* Zn12SeSTe10 [P1, triclinic]: DFT (PBE) (remark: doubtful: it includes the strain energy of another functional's geometry) enthalpy of mixing ΔH_mix from the C2 end members Zn6SeTe5 and Zn6STe5 0.321 meV atom⁻¹